As measured, TiSi2 (Fddd) has a work function of 3.95 eV. When the (001) surface of C54 TiSi2 in Fddd (6.4 Å film) is calculated with PBEsol, the work function is 3.85 eV.

We ran LDA on the (010) surface of orthorhombic TiZrSi₄ in Pmmn (3.6 Å film) and found that its work function is 4.39 eV.

We ran LDA on the (001) surface of monoclinic Co₂GeSi in P2₁ (8.9 Å film) and found that its work function is 4.83 eV.

When a neutral Cu vacancy in a sheet of CuBr2 (36-atom cell) is calculated with PBE (remark: doubtful: the cells may be in different spin or electronic states, so their differences needn't come from the stated change), the work function is 6.12 eV.

We ran r2SCAN on the (10-10) surface of trigonal NiCo₂Si₆ in P-3m1 (6.6 Å film) and found that its work function is 4.93 eV.

When the (11-20) surface of rhombohedral Zr₂Hf₂CN₃ in R3m (8.1 Å film) is calculated with PBEsol, the work function is 3.10 eV.

When the (010) surface of orthorhombic PdPtSi₂ in Pmc2₁ (5.9 Å film) is calculated with PBE, the work function is 4.99 eV.

We ran PBE on the (100) surface of orthorhombic NiIrGeSi in Pmn2₁ (5.3 Å film) and found that its work function is 4.71 eV.

When the (100) surface of orthorhombic FeTiB₂ in Pmn2₁ (4.5 Å film) is calculated with r2SCAN (remark: not the ground state; doubtful), the work function is 4.16 eV.

We ran PBE+D3(BJ) on a 2D form of monoclinic PtTiSe₃Te in Cm (2 layers) (remark: doubtful) and found that its work function is 4.50 eV.

When the (010) surface of orthorhombic NbTiSi₄ in Amm2 (5.3 Å film) is calculated with PBE, the work function is 4.53 eV.

We ran PBEsol on a (010) film of CaSb2 (about 9 Å thick, with La for the outermost Ca) and found that its work function is 3.74 eV.